Calculated properties

crystal; case; method; remark; harm. freq. [cm^-1]
(101) surface of α-cristobalite SiO₂ with 4.9 Q³ silanols/nm²; band of the O-H stretch of OH bonded to Hf (one mode per cell) at the reacting site after the step O-HfCl3* + H2O → O-HfCl2(OH)* + HCl (earlier: HfCl4 binds at O-H and loses Cl as HCl), 1.6 nm² cell; rev-vdW-DF2; "such values missed their lab check in r2SCAN+rVV10; the product may have lower forms"; 3683
H-covered Si(001)-2×1; "loss peak (mostly the Si-H stretch of SiH2 bonded to two Si; the higher in wavenumber of 2 such) in the infrared difference spectrum (after less before, reacting groups only, field normal to the surface, 20 cm-1 line width) of the step H* + H* → H2(g) (with both atoms from the first of two neighbouring top atoms that aren't dimerised (SiH-H and SiH-H); each site atom also has an outer H), 2.4 nm² cell"; r2SCAN+rVV10; the product may have lower forms; 2207
β-silicon nitride; point defect N(Si), charge +1, Cs symmetry, local vibrational mode: the only one, mostly of atoms other than the defect's N, in a phonon gap; r2SCAN; its lab check passed, but had no case like this; 806